Formula, Space group, System, Functional, Remark, Result
CrMnPd6, P4/mmm, "Cu substituting for Mn, 1 in 4", r2SCAN, -, DOS near EF (about ±0.4 eV) 1.080 states/eV per atom; degree of spin polarisation around EF 22.14 %; M_tot per cell 28.42 μ_B; maximum spin magnetic moment on a single atom 4.337 μ_B
monoclinic Hf3S2SeTe3, "Cm, #8", "neutral vacancy on the tellurium sublattice (site 3 of 3), 27-atom cell", r2SCAN, -, DOS near EF (about ±0.4 eV) 0.358 states/eV per atom
tetragonal Ta3CrC4, "P4/mmm, #123", -, HSE06, -, DOS near EF (about ±0.4 eV) 0.240 states/eV per atom; degree of spin polarisation around EF 16.40 %; maximum spin magnetic moment on a single atom 2.483 μ_B
HfZrI4Cl2, C2, -, TM, doubtful, DOS near EF (about ±0.4 eV) 0.525 states/eV per atom
hexagonal Co3Zn, "P-6m2, #187", "nickel on the cobalt site (next to 12 Co), 8.33% Ni", PBEsol+SOC, -, DOS near EF (about ±0.4 eV) 0.977 states/eV per atom; M_tot per cell 16.78 μ_B; maximum spin magnetic moment on a single atom 1.586 μ_B; magnitude of the largest atomic orbital magnetic moment 0.074 μ_B
trigonal TaTi2C3, "P-3m1, #164", "boron on the carbon site (next to 3 Ta and 3 Ti), 1 in 12", r2SCAN+SOC, -, DOS near EF (about ±0.4 eV) 0.229 states/eV per atom
orthorhombic TiTaNb6, "Amm2, #38", -, PBEsol, -, DOS near EF (about ±0.4 eV) 1.418 states/eV per atom
BaPt2Cu2Au, Cccm, -, r2SCAN+SOC, -, DOS near EF (about ±0.4 eV) 0.403 states/eV per atom; excess enthalpy over a mechanical mixture of P6/mmm BaPt2Au3 and P6/mmm BaPt2Cu3 -13.18 meV/atom
trigonal CoAg, "P-3m1, #164", -, LDA, -, DOS near EF (about ±0.4 eV) 0.865 states/eV per atom; degree of spin polarisation around EF -53.79 %; maximum spin magnetic moment on a single atom 1.635 μ_B
Cr3Si-type Nb3Al, -, "platinum on the aluminum site, 12.5% Pt", HSE06, -, DOS near EF (about ±0.4 eV) 0.886 states/eV per atom
Pd8Zn2Se, P4/mmm, "Br substituting for Se, 1 in 4", HSE06, -, DOS near EF (about ±0.4 eV) 0.434 states/eV per atom
trigonal NiCu2Zn3, "P-3m1, #164", "silver on the copper site (site 3 of 3), 1 in 12", PBEsol, -, DOS near EF (about ±0.4 eV) 0.350 states/eV per atom
tetragonal CaPd4P2, "P42/mnm, #136", "scandium on the calcium site, 1 in 4", N12, -, DOS near EF (about ±0.4 eV) 0.531 states/eV per atom
monoclinic Y6Ru8BiSb, "P2/m, #10", -, r2SCAN, -, DOS near EF (about ±0.4 eV) 0.561 states/eV per atom; excess enthalpy over a mechanical mixture of R-3m Y3Ru4Sb and R-3m Y3Ru4Bi 0.187 meV/atom
tetragonal Mn7PdN2, "P4/mmm, #123", "oxygen on the nitrogen site, 1 in 8", AM05, doubtful, DOS near EF (about ±0.4 eV) 1.006 states/eV per atom; degree of spin polarisation around EF -17.51 %; M_tot per cell 26.48 μ_B; maximum spin magnetic moment on a single atom 3.155 μ_B
La2Au4GaSi3, P-4m2, "Pb substituting for Si (4-fold site), 1 in 12", HSE06, -, DOS near EF (about ±0.4 eV) 0.286 states/eV per atom
Zr4AlC2Sb, P-6m2, "neutral Al-on-Sb antisite, 32-atom cell", PBEsol, -, DOS near EF (about ±0.4 eV) 0.380 states/eV per atom
TiRhCu2, I4/mmm, -, MGGAC, -, DOS near EF (about ±0.4 eV) 0.399 states/eV per atom
tetragonal Nb3Ru5B2, "P4/mbm, #127", "neutral vacancy on the ruthenium sublattice (4-fold site), 40-atom cell", r2SCAN+rVV10, -, DOS near EF (about ±0.4 eV) 0.281 states/eV per atom
trigonal Hf6NiTe2, "P31m, #157", "neutral vacancy on the hafnium sublattice (11-fold site), 27-atom cell", PBEsol, -, DOS near EF (about ±0.4 eV) 0.669 states/eV per atom
rhombohedral Rh3In2S2, "R-3m, #166", -, PBEsol, -, DOS near EF (about ±0.4 eV) 0.437 states/eV per atom; G_VRH 56.41 GPa; modulus of elasticity (Hill average) 145.7 GPa; stiffness matrix element C11 218.1 GPa; stiffness matrix element C12 82.80 GPa; stiffness matrix element C13 67.92 GPa
trigonal CoNi6Ge4, "P3m1, #156", -, LDA, -, DOS near EF (about ±0.4 eV) 0.565 states/eV per atom
hexagonal TiMo3Se8, "P-6m2, #187", "neutral titanium interstitial, 36-atom cell", r2SCAN+D3(BJ), "doubtful: the cells may differ in a second way, such as a distortion that only some of them made, so their differences needn't come from the stated change", DOS near EF (about ±0.4 eV) 0.363 states/eV per atom
trigonal Cr2WMoN4, "P3m1, #156", -, OFR2, -, DOS near EF (about ±0.4 eV) 0.609 states/eV per atom
Sr3CoIrO6, R-3c, "Nb substituting for Ir, 1 in 4", r2SCAN, -, DOS near EF (about ±0.4 eV) 0.294 states/eV per atom; degree of spin polarisation around EF -79.85 %; M_tot per cell 14 μ_B; maximum spin magnetic moment on a single atom 2.723 μ_B
hexagonal Zr5ZnSb3, "P63/mcm, #193", "neutral zinc antisite on the zirconium site (8-fold site), 36-atom cell", PBEsol, -, DOS near EF (about ±0.4 eV) 0.529 states/eV per atom
Hf3Nb6Al5Hg, Pmc21, far pair, PBEsol, -, DOS near EF (about ±0.4 eV) 0.733 states/eV per atom; pair interaction energy (negative = attractive) -0.024 eV
Cr3WMo2C6, P3m1, "neutral Mo vacancy (site 1 of 2), 48-atom cell", HSE06, -, DOS near EF (about ±0.4 eV) 0.214 states/eV per atom
monoclinic Cu3AgSb4, "Cm, #8", -, HSE06, -, DOS near EF (about ±0.4 eV) 0.327 states/eV per atom
monoclinic Hf3TaS4Se4, "Cm, #8", "neutral vacancy on the selenium sublattice (site 4 of 4), 24-atom cell", optB88-vdW, -, DOS near EF (about ±0.4 eV) 0.450 states/eV per atom
tetragonal Nb6WPd, "I4/mmm, #139", -, r2SCAN+SOC, -, DOS near EF (about ±0.4 eV) 0.810 states/eV per atom
YPdZn, P31m, "Au substituting for Zn, 1 in 9", r2SCAN+SOC, -, DOS near EF (about ±0.4 eV) 0.614 states/eV per atom